## C1 Mo1 N2 Nb2 (P-6m2), Ru_{Mo}, 1 in 4
r2SCAN meta-GGA results
substitutional energy: 2.96 eV

## Al3 As2 B1 Sb2 (Pmm2), Si_{B}, 1 in 4
DFT-LDA results
remark: doubtful: it includes the strain energy of another functional's geometry
substitutional energy: -1.13 eV

## Au1 Pt1 (P-6m2), Cu_{Au}, 1 in 18
PET-OMat-S (machine-learned potential) results
substitutional energy: -0.41 eV

## Pb2TeS (P4/mmm), Bi substituting for Te, 1 in 8
MACE-MPA-0 (machine-learned potential) results
substitutional energy: 1.32 eV

## Ga1 In1 Se1 Te1 (P-6m2), P_{Te}, 1 in 8
PBE+D3(BJ) results
substitutional energy: 0.82 eV

## Ag3 In1 O2 (R-3m), Hg_{In}, 1 in 4
r2SCAN meta-GGA results
remark: doubtful: it includes the strain energy of another functional's geometry
substitutional energy: 0.62 eV

## Nb1 Te4 W1 (P-6m2), P_{Te} (next to 3 W), 1 in 16
PET-OMat-S (machine-learned potential) results
remark: doubtful: it includes the strain energy of another functional's geometry
substitutional energy: 0.32 eV

## Al1 Cu1 Ni1 (I4mm), Ga_{Al}, 1 in 9
PW91 results
remark: doubtful: it includes the strain energy of another functional's geometry
substitutional energy: 0.63 eV

## Al3 As2 Ga1 P2 (Pm), Sn_{Ga}, 1 in 4
MACE-MPA-0 (machine-learned potential) results
substitutional energy: 0.89 eV

## Hf1 N2 Zr1 (Pmma), O_{N} (next to 4 Hf and 2 Zr), 1 in 16
DFT (PBEsol) results
substitutional energy: -1.44 eV

## C3 Nb2 Ta1 (P-3m1), Pb_{Nb}, 1 in 8
PET-OMat-S (machine-learned potential) results
substitutional energy: 7.57 eV

## TaMoSe4 (P-6m2), Bi substituting for Se (next to 3 Mo), 1 in 16
rev-vdW-DF2 results
remark: doubtful: it includes the strain energy of another functional's geometry
substitutional energy: 2.19 eV

## InGa2Al2As5 (Cm), Mg substituting for Ga (site 1 of 2), 1 in 6
RPBE+D3 results
remark: doubtful: it includes the strain energy of another functional's geometry
substitutional energy: 0.14 eV

## Ti3HfCN3 (R3m), Nb substituting for Ti (site 1 of 3), under +4.5% of biaxial strain in the (0001) plane, 1 in 12
DFT (PBEsol) results
substitutional energy: 1.15 eV

## B2 Cr1 Zr2 (P4/mbm), Zr-site vanadium, 1 in 12
DFT (PBE) results
remark: not the ground state
substitutional energy: 0.22 eV

## TiTaAl6 (P4/mmm), Sn substituting for Al (next to 8 Al and 4 Ta), 1 in 24
DFT (PBE) results
substitutional energy: 1.30 eV